MoF₆ precursor or reactant on an unpassivated β-Ga₂O₃(010) surface, adsorbed without dissociation, 0.73/nm²; HSE06-D3//r2SCAN+rVV10 (remark: not checked against measurements; partly dissociated, with a bond stretched by over 18%; the surface is metastable, as it has a lower form; at best metastable, as a reacted form is lower in r2SCAN+rVV10; a bond of the surface opens); E_ads (negative for stable adsorption): -2.97 eV
HfBr₄ on non-crystalline SiO₂ with 2.1 O–SiMe3 and 2.1 OH per nm², adsorbed without dissociation, 0.69/nm²; HSE06-D3//r2SCAN+rVV10 (remark: not checked against measurements; distant slab atoms move, so it may depend on the cell's size; one small patch, and a learned potential made the glass; the surface is metastable, as it has a lower form); E_ads (negative for stable adsorption): -1.64 eV
HCOOH adsorbed on Ru(0001) precovered with 1.9 (Cp) per nm², 1.59 nm² cell; RPBE//rev-vdW-DF2 (remark: the same calculation in rev-vdW-DF2 missed its lab check on clean surfaces); adsorption energy (negative values indicate binding): 0.08 eV
H₂O on the bare Cu₂O(111) surface, adsorbed without dissociation, 0.81/nm²; HSE06-D3//r2SCAN+rVV10; E_ads (negative for stable adsorption): -1.07 eV
fluorine adatom on a clean nickel (111) surface, coverage of 1.20 × 10¹⁴ cm⁻²; rev-vdW-DF2 (remark: the same calculation in r2SCAN+rVV10 missed its lab check); E_ads (negative for stable adsorption): -4.12 eV; adsorption energy referenced to half a gas-phase F₂ molecule: -2.94 eV
AlMeCl2 adsorbed on bare Mo(110), adsorbed without dissociation, 0.89/nm²; rev-vdW-DF2 (remark: the same calculation in r2SCAN+rVV10 missed its lab check; counts from the monomer, though the vapour can be largely dimers; at best metastable, as a reacted form is lower in r2SCAN+rVV10); E_ads (negative for stable adsorption): -2.43 eV
SiCl3N(C(CH3)(NCH3))(CH3) adsorbed on Ru/Si-terminated CsCl-type RuSi(110); optB88-vdW//rev-vdW-DF2 (remark: the same calculation in rev-vdW-DF2 missed its lab check; an adsorbed state has a lower form, perhaps behind a barrier; a lower, chelated state may have been missed); adsorption energy (negative values indicate binding): -0.73 eV; E_form relative to CH₄, NH₃, SiH₄, HCl and H₂ gases: 0.58 eV
CH2F2 adsorbed on Ir(211); optB88-vdW//rev-vdW-DF2 (remark: the same calculation in rev-vdW-DF2 missed its lab check); adsorption energy (negative values indicate binding): -0.34 eV; ΔE_form with HF, CH₄ and H₂ gases as the energy reference: 1.31 eV